Calculated properties

With HSE, we obtain for As at the N position paired with Fe at the Ga position in gallium nitride (charge -1, spin 2, about C1 symmetry, nucleus: Ga with 4 N at 1.90 to 1.96 Å, 3.27 Å from the atom with the most spin) (remark: the isotropic part lacks core polarization) a ⁶⁹Ga principal hyperfine coupling constant (smallest in magnitude) of 7.76 MHz, a middle principal value of A(⁶⁹Ga) by magnitude of 8.57 MHz and a ⁶⁹Ga principal hyperfine coupling constant (largest in magnitude) of 10.2 MHz. Calculations on Li on Ga's site next to S on O's site in beta-Ga2O3 (C2/m) (charge -1, spin 1/2, on the Ga site with 4 O at a mean 1.84 Å and the O site with 3 Ga at a mean 1.91 Å, about Cs symmetry, nucleus: Ga with 4 O at 1.79 to 1.88 Å, 3.36 Å from the atom with the most spin, mean of 2 alike) with HSE (remark: this charge is never the stable one; the isotropic part lacks core polarization) yield a ⁶⁹Ga principal hyperfine coupling constant (smallest in magnitude) of -9.05 MHz, a middle principal value of A(⁶⁹Ga) by magnitude of -9.78 MHz and a ⁶⁹Ga principal hyperfine coupling constant (largest in magnitude) of -10.1 MHz. With HSE, we obtain for Cr on Ga's site in zinc-blende GaAs (F-43m) (charge 0, spin 3/2, about C3v symmetry, nucleus: Ga with 4 As at 2.44 to 2.45 Å, 4.1 Å from the atom with the most spin, mean of 3 alike) (remark: the isotropic part lacks core polarization) a ⁶⁹Ga principal hyperfine coupling constant (smallest in magnitude) of 37.7 MHz, a middle principal value of A(⁶⁹Ga) by magnitude of 38.0 MHz and a ⁶⁹Ga principal hyperfine coupling constant (largest in magnitude) of 42.4 MHz.